Si(100)-(2×1):NH2,H (1 NH2 + 1 H per dimer, all NH2 on one side of the row), reaction NH2* + aniline → NHPh* + NH3 (surface group's replacement), A_cell = 1.18 nm² by HSE06-D3(BJ)//r2SCAN+rVV10 with a ωB97M-V cluster correction (remark: not checked against measurements) => ΔE‡ relative to the adsorbed reactants 1.56 eV, ETS relative to the separated reactants 0.92 eV, activation barrier for the reverse reaction, starting from the adsorbed products 1.56 eV, overall barrier height including desorption, max(Ej − Ei) over all states i and later states j 1.56 eV
clean GaN(000-1)-2×2 with Ga adatoms, reaction N2H4(g) → NH2* + NH2* (dissociative adsorption; NH2 goes to the N rest atom and NH2 to the Ga adatom) at an adatom and the nearest rest atom (bare Ga and bare N), 1.05 nm² cell by rev-vdW-DF2//r2SCAN+rVV10 (remark: r2SCAN+rVV10 missed its lab check on barriers) => activation energy with respect to the adsorbed reactant 1.16 eV, transition state energy with respect to the isolated reactants -0.46 eV, barrier for the reverse reaction 2.23 eV
otherwise H-saturated Si(001)(2×1), reaction BH3(g) → BH2* + H* (dissociative adsorption) at the two atoms of one dimer (bare Ge and bare Ge), in-plane supercell area 2.36 nm² by r2SCAN+rVV10 (remark: this method missed its lab check on barriers) => activation energy with respect to the adsorbed reactant 0.06 eV, transition state energy with respect to the isolated reactants -1.60 eV, barrier for the reverse reaction 0.21 eV
amorphous Si3N4 with surface densities of 4.3 NH2 and 4.3 NH per nm², reaction C5H7O2* + H* → Hacac at a full inhibitor layer of acetylacetone (enol) (bound by Hacac + NH2* → C5H7O2* + NH3; 3.4 per nm²), in-plane cell area 1.16 nm² by rev-vdW-DF2//r2SCAN+rVV10 (remark: r2SCAN+rVV10 missed its lab check on layers' densities and losses; a higher saddle may lie on the way; from a constrained structure, not a true saddle; its edge-sharing tetrahedra may be unusually reactive; one patch of a glass that a learned potential made; the slab has a lower form) => reaction barrier 3.66 eV
amorphous SiO2 with an areal OH density of 4.1 groups/nm², reaction O-H* + O-InMe2* → (O)2InMe* + CH4 (later ligand exchange; following O-H* + InMe3 → O-InMe2* + CH4; the grafted In is bonded to one O of the surface), in-plane supercell area 1.45 nm² by ωB97M-V//r2SCAN+rVV10 with a CCSD(T) cluster correction (remark: r2SCAN+rVV10 missed its lab check on barriers; one patch of a glass that a learned potential made) => activation energy Ea 1.23 eV, Ea,rev (from adsorbed products) 1.24 eV
amorphous TiO2 with 4.1 OH per nm², reaction C6H11O* + H* → C6H12O at a full inhibitor layer of 3-hexyne (bound by hexyne + H* → C6H11*; 2.7 per nm²), 1.46 nm² cell by HSE06-D3(BJ)//r2SCAN+rVV10 (remark: r2SCAN+rVV10 missed its lab check on layers' densities and losses; one patch of a glass that a learned potential made) => reaction barrier 0.95 eV, reaction energy with products adsorbed 0.75 eV, reaction energy ΔE, products fully separated 2.23 eV, product desorption energy 1.48 eV
a-HfO2 slab with 6.7 surface OH per nm², reaction O-H* + Hf(MeCp)2Me2 → O-Hf(MeCp)Me2* + MeCpH (Hf(MeCp)2Me2 = dimethylbis(methylcyclopentadienyl)hafnium), in-plane cell area 1.19 nm² by ωB97M-V//r2SCAN+rVV10 (remark: r2SCAN+rVV10 missed its lab check on barriers; a lower path may exist; crowded by its periodic images; one patch of a glass that a learned potential made) => energy barrier with respect to the adsorbed state 1.65 eV, TS energy relative to separated reactants 0.09 eV
hydroxylated monoclinic ZrO2(-111), with 4.5 bridging OH per nm², reaction O-H* + Hf(MeCp)2Me2 → O-Hf(MeCp)Me2* + MeCpH (Hf(MeCp)2Me2 = dimethylbis(methylcyclopentadienyl)hafnium), 1.33 nm² cell by r2SCAN+rVV10 (remark: this method missed its lab check on barriers; a lower path may exist) => energy barrier with respect to the adsorbed state 1.15 eV, TS energy relative to separated reactants 0.03 eV
Cl-covered Ge(110), reaction H(g) + Cl* → HCl(g) (abstraction by a radical) at a surface Ge atom, 1.36 nm² cell by r2SCAN+rVV10 (remark: this method missed its lab check on barriers; includes the strain of a crowded layer) => activation energy with respect to the adsorbed reactant 0.05 eV, transition state energy with respect to the isolated reactants -0.07 eV, Ea,rev (from adsorbed products) 1.66 eV, energetic span δE, max(Ej − Ei) with state j after state i, desorption included 0.31 eV